{"compound": "an adlayer of atomic Ni on Al-terminated NiAl(100)", "system": "1.0 nm² cell", "method": "optB88-vdW//rev-vdW-DF2", "remark": "not checked against measurements; lies above a mixture of thinner and denser layers in rev-vdW-DF2", "E_form per adsorbate (mean, 14.1 nm⁻², μ_Ni = bulk Ni) [eV]": -0.19, "E_form per adsorbate (mean, 16.1 nm⁻², μ_Ni = bulk Ni) [eV]": -0.13}
{"compound": "amorphous gallium-zinc oxide (1:1 Ga:Zn)", "system": "O atom (of a hydroxyl; neighbours Ga at 1.90 Å (which has 4 O), Zn at 2.14 Å (4 O), Zn at 2.33 Å (4 O); H at 0.989 Å; 0.99 Å from the defect) at interstitial H (charge +1; as a hydroxyl; nearest metals Ga at 2.4 Å, Ga at 2.6 Å, Zn at 2.6 Å, Zn at 2.6 Å and Zn at 2.6 Å)", "method": "r2SCAN with half a core hole", "remark": "such values missed their lab check; a learned potential made the glass; includes a lasting rearrangement of the glass", "defect-induced shift of the same atom's O K-edge onset [eV]": 1.93, "centre-of-gravity shift of the O K-edge absorption spectrum with respect to the same atom in the defect-free cell [eV]": 1.55}
{"compound": "Q³ α-cristobalite SiO₂(101) surface (4.9 SiOH nm⁻²)", "system": "band of the rock of CH3 bonded to Si (the highest in wavenumber of 3 such; 3 modes per cell) at the reacting site before the step O-SiMe3* + SiH(NMe2)3 → O-SiH(NMe2)2* + SiMe3(NMe2) (earlier: SiMe3(NMe2) binds at O-H and loses NMe2 as HNMe2), 1.6 nm² cell", "method": "r2SCAN+rVV10", "remark": "such values missed their lab check in r2SCAN+rVV10", "intensity-weighted ⟨ν̃_harm⟩ [1/cm]": 858, "harmonic frequency ω of the deuterated analog (D for H) [1/cm]": 751}
{"compound": "hexagonal La₂O₃", "space_group": "P3̄m1, #164", "system": "point defect Si_{La}, charge -1, Cs symmetry, local vibrational mode: the highest of 2, mainly a stretch of O-Si", "method": "PBEsol at r2SCAN's lattice", "remark": "its lab check passed, but had no case like this; the structure may be metastable in r2SCAN", "ω_harm [1/cm]": 632}
{"compound": "metathesis reaction In(CH₃)F₂ + Al(CH₃)₃ → In(CH₃)₂F + Al(CH₃)₂F in the gas phase", "method": "PW6B95-D3(BJ)//ωB97X-D3(BJ)", "remark": "not checked against measurements", "enthalpy change from reactants to products at 298 K [kJ/mol]": -119.8}
{"compound": "ScAl₇N₈", "space_group": "Cm, #8", "system": "point defect Mn_{Sc}, an ordered alloy", "method": "DD-RSH-CAM", "remark": "this method missed its lab check on levels", "zero-phonon line energy E_ZPL for capture of an electron by the defect with charge 0 [eV]": 3.45, "relaxation energy for electron capture in charge state 0 [eV]": 0.91, "mean phonon energy E_ph for capture of an electron by the 0 charge state [meV]": 88, "lower limit of the Huang-Rhys parameter for electron capture at q = 0": 10.3, "classical activation energy for non-radiative electron capture by a centre of charge 0 [eV]": 1.77, "luminescence band maximum for radiative capture of an electron by the defect with charge 0 [eV]": 2.54}
{"compound": "bare wurtzite ZnO(10-10)", "system": "ordered monolayer of the carboxylic acid C13H10O2 (R-COOH → RCOO* + H*, R = biphenyl-4-yl, H* on a surface anion), 2.98 molecules per nm², 1 per cell", "method": "optB88-vdW on rev-vdW-DF2 geometries", "remark": "this kind of calculation missed its lab check; such changes were mostly too negative", "surface-dipole contribution to the work function change on coating (vacuum-level step, no band bending) [eV]": -1.11}
{"compound": "a-ZrF₄", "system": "reaction Zr(hfac)2* + F* + Hhfac(g) → Zr(hfac)3* + HF(g) at a top Zr atom (originally bonded to 6 F), 1.39 nm² cell", "method": "HSE06-D3(BJ)//r2SCAN+rVV10", "remark": "not checked against measurements; a state may be metastable; crowded by its periodic images; one site of one small amorphous model", "ligand uptake energy (negative = exothermic) [eV]": 1.01}